Simulation summary

Crystal & Symmetry & Case & Method & Remark & Result & measured \\
\hline
trigonal MoVSe$_{3}$Te & P3m1 & - & r²SCAN & doubtful: it includes the strain energy of another functional's geometry & E$_{form}$ -0.66 eV/atom & - \\
CsCl-type FeCo & - & under an applied pressure of 5 GPa & PBEsol & - & electronic density of states near the Fermi level (within about 0.2 eV) 0.739 states/eV per atom; average Fermi velocity 3.793 10⁵ m/s; spin polarization P close to the Fermi level -57.05 %; largest on-site spin moment 2.716 μB & FeCo (Pm-3m) at ambient pressure: ordered moment 2.9 μB (for Fe, ordered alloy, neutron diffraction and magnetometer) \\
2H-tungsten diselenide & - & - & GFN1-xTB (tight binding) & - & computed minimum vertical band gap 1.971 eV & smallest direct gap 1.73 eV (2H) \\
rhombohedral GaSbSe$_{2}$Te & R3m & - & PBE+D3(BJ) & - & E$_{form}$ -0.24 eV/atom & - \\
Zr3NbC4 & Pm-3m & - & PBEsol & - & electronic density of states near the Fermi level (within about 0.2 eV) 0.230 states/eV per atom & - \\
monoclinic VTiO$_{4}$ & Pc & - & LDA+U & - & magnetic moment per atom 0.17 μB per atom & - \\
monoclinic GaAsP$_{2}$Se$_{6}$ & P2$_{1}$ & - & PET-OMat-S (machine-learned potential) & - & B$_{0}$ 9 GPa & - \\
L12 Ir$_{3}$Nb & - & under an applied pressure of 7.5 GPa & LDA & - & electronic density of states near the Fermi level (within about 0.2 eV) 0.386 states/eV per atom; average Fermi velocity 6.300 10⁵ m/s; Hill shear modulus 238.5 GPa; Young's modulus (Voigt–Reuss–Hill average) 596.3 GPa; C$_{11}$ 631.8 GPa; C$_{12}$ 280.4 GPa & - \\
orthorhombic InAlSc$_{2}$N$_{4}$ & Imma & ordered Imma structure with 62% unlike-atom pairs & PET-MAD-S 1.6 (machine-learned potential) & - & E$_{form}$ -1.36 eV/atom & - \\
tetragonal NbTaCN & P4/mmm & - & PBE & without LO-TO splitting & highest Γ-point phonon frequency 544 cm^-1 & - \\
WAsBr & - & 2D slab, both in-plane lattice constants changed by +1% & rev-vdW-DF2 & - & energy difference ΔE with respect to the unstrained lattice 2.196 meV per atom; mean in-plane 2D stress (positive = tensile) 1.128 N/m & - \\
rhombohedral Bi$_{2}$Pd$_{2}$ZrSr & R3m & uniaxial strain ε = -0.5% along [1$\bar{1}$00] & PBEsol & - & volume per atom 24.8 Å³/atom & - \\
monoclinic Al$_{3}$In$_{2}$As$_{5}$ & C2 & +2% (001) biaxial strain & PBE & - & m$_{e}$* 0.05 m0 & - \\
Mg3Al2N4 & C2/c & -1.2% uniaxial strain along [100] & PBEsol & - & hole effective mass (harmonic mean over directions) 0.730 m0; energy difference ΔE with respect to the unstrained lattice 0.612 meV per atom; σ (uniaxial, tension positive) -1.480 GPa & - \\
TiZrC2 & P4/mmm & - & LDA & - & volume per atom 11.2 Å³/atom & - \\
orthorhombic IrNi & Imma & - & LDA & - & magnetic moment per atom 0.00 μB per atom & - \\